4H-SiC, Ca at the Si position (Ca(Si)), 4H polytype, charge +1, spin 3/2, on the quasi-cubic site of Si, about Cs symmetry, nucleus: C with 4 Si at 1.87 to 1.90 Å, 2.79 Å from the atom with the most spin, mean of 3 alike | r²SCAN on HSE06 geometries (remark: a state with opposed spins is lower; the ground state is unsure; in a test radical the isotropic part was over 25% off the all-electron value) | isotropic ¹³C hyperfine coupling a: 6.32 MHz | axial ¹³C hyperfine coupling b (A∥ = a + 2b): 2.07 MHz
diamond (C), C–B defect pair (Cᵢ–B(C)), charge 0, spin 1/2, about Cs symmetry, nucleus: C with 2 C at 1.25 to 1.35 Å and 1 B at 1.54 Å, part of the defect and with the most spin | PBEsol on HSE06 geometries | isotropic ¹³C hyperfine coupling a: 56.6 MHz | axial ¹³C hyperfine coupling b (A∥ = a + 2b): 71.6 MHz | net spin on the atom (in its Voronoi cell): 0.592 electrons
c-BN, C–C defect pair (C(B)–C(B)), charge -1, spin 1/2, about C1 symmetry, nucleus: C with 1 C at 1.45 Å and 3 N at 1.47 to 1.49 Å, part of the defect, 1.45 Å from the atom with the most spin | r²SCAN on HSE06 geometries (remark: this charge is never the stable one; in a test radical the isotropic part was over 25% off the all-electron value) | isotropic ¹³C hyperfine coupling a: -20.4 MHz | axial ¹³C hyperfine coupling b (A∥ = a + 2b): -3.29 MHz